Simulation summary

Q: What does r²SCAN give for a free-standing 2.95 nm thick (110) film of RuAl (ruthenium monoaluminide) [Pm-3m] (14 atomic layers thick, top surface covered by an ordered fluorine overlayer at 7.9 atoms nm⁻², T = 300 K, current ∥ [001], from atomic-sphere projections) (remark: magnetic here, unlike the bulk, perhaps spuriously; functionals differ widely on its moments)?
A: The relative contribution of atomic layer 12 from the top (aluminum and ruthenium) to the ballistic conductance is 6.8 %, the relative contribution of atomic layer 13 from the top (aluminum and ruthenium) to the ballistic conductance is 6.8 % and the relative contribution of atomic layer 14 from the top (aluminum and ruthenium) to the ballistic conductance is 7.5 %.

Task: estimate the GGA-PBEsol result for a free-standing 0.98 nm diameter [110] nanowire of Pt (platinum) [Fm-3m] (periodic cell of 14 atoms, current parallel to the wire at 300 K, weighted by atomic-sphere projections).
Answer: proportion of the total ballistic conductance G_bal on atoms with reduced coordination 67.0 %

Q: What does r²SCAN give for a free-standing 0.43 nm thick (112) film of TaP (tantalum monophosphide) [I4_1md] (asymmetric slab of 4 atomic layers, Ta-terminated top surface, T = 300 K, transport along [1-10], projected onto atomic spheres) (remark: gapped, so only thermal carriers conduct and the value is very unsure)?
A: The proportion of the total ballistic conductance G_bal in atomic plane 1 from the top (a plane of tantalum) is 43.6 %, the proportion of the total ballistic conductance G_bal in atomic plane 2 from the top (a plane of phosphorus) is 4.0 %, the proportion of the total ballistic conductance G_bal in atomic plane 3 from the top (a plane of tantalum) is 43.8 % and the proportion of the total ballistic conductance G_bal in atomic plane 4 from the top (a plane of phosphorus) is 8.6 %.

Q: What does r²SCAN give for a free-standing 1.7 nm thick (001) film of TiSi2 (titanium disilicide) [Fddd] (axes chosen so that a < b < c, slab of 8 atomic layers, ordered H overlayer adsorbed on top at a coverage of 5.1 nm⁻², at 300 K, current in the [1-10] direction, from atomic-sphere projections)?
A: The relative contribution of atomic layer 6 from the top (titanium and silicon) to the ballistic conductance is 11.6 %, the relative contribution of atomic layer 7 from the top (titanium and silicon) to the ballistic conductance is 10.9 % and the relative contribution of atomic layer 8 from the top (titanium and silicon) to the ballistic conductance is 19.3 %.

Q: What does r²SCAN give for a free-standing 1.69 nm diameter [110] nanowire of Ir (iridium) [Fm-3m] (periodic cell of 43 atoms, current parallel to the wire at 300 K, weighted by atomic-sphere projections) (remark: the k-mesh may miscount a channel)?
A: The proportion of the total ballistic conductance G_bal on atoms with reduced coordination is 54.0 %.

Q: What does r²SCAN give for a free-standing 3.1 nm thick (100) film of Au (gold) [Fm-3m] (15 ML, T = 300 K, I ∥ [011], atomic-sphere projection)?
A: The proportion of the total ballistic conductance G_bal in atomic plane 1, counting from the top is 6.2 %, the proportion of the total ballistic conductance G_bal in atomic plane 2, counting from the top is 6.3 %, the proportion of the total ballistic conductance G_bal in atomic plane 3, counting from the top is 6.8 %, the proportion of the total ballistic conductance G_bal in atomic plane 4, counting from the top is 6.8 %, the proportion of the total ballistic conductance G_bal in atomic plane 5, counting from the top is 6.8 % and the proportion of the total ballistic conductance G_bal in atomic plane 6, counting from the top is 6.8 %.

Q: What does r²SCAN give for a free-standing 1.76 nm thick (111) film of Rh (metallic rhodium) [Fm-3m] (8 atomic layers thick, top surface covered by an ordered fluorine overlayer at 8 atoms nm⁻², T = 300 K, current ∥ [10-1], from atomic-sphere projections)?
A: The relative contribution of adsorbed fluorine to the ballistic conductance is 0.6 %, the proportion of the total ballistic conductance G_bal in atomic plane 1, counting from the top is 13.0 %, the proportion of the total ballistic conductance G_bal in atomic plane 2, counting from the top is 12.4 %, the proportion of the total ballistic conductance G_bal in atomic plane 3, counting from the top is 11.3 %, the proportion of the total ballistic conductance G_bal in atomic plane 4, counting from the top is 12.1 % and the proportion of the total ballistic conductance G_bal in atomic plane 5, counting from the top is 11.9 %.

Q: What does r²SCAN give for a free-standing 0.7 nm thick (10-10) film of Ru (elemental ruthenium) [P6_3/mmc] ([1-210] transport at 300 K projected on atom-centered spheres, ordered hydrogen adlayer of 8.7 atoms per nm² on top of a slab of 6 atomic layers, each face cut at a plane of ruthenium 0.78 Å above the next plane) (remark: magnetic here, unlike the bulk, perhaps spuriously; functionals differ widely on its moments)?
A: The relative contribution of adsorbed hydrogen to the ballistic conductance is 0.3 %, the proportion of the total ballistic conductance G_bal in atomic plane 1, counting from the top is 20.8 %, the proportion of the total ballistic conductance G_bal in atomic plane 2, counting from the top is 17.1 %, the proportion of the total ballistic conductance G_bal in atomic plane 3, counting from the top is 13.7 %, the proportion of the total ballistic conductance G_bal in atomic plane 4, counting from the top is 13.1 % and the proportion of the total ballistic conductance G_bal in atomic plane 5, counting from the top is 15.9 %.